formula; theory; remark; valence band maximum relative to the vacuum level [eV]; conduction band minimum relative to the vacuum level [eV]
monolayer h-BN under 3% of biaxial tension; r2SCAN+rVV10; a thin slab's edges, which may be those of its other face; -6.15; -1.03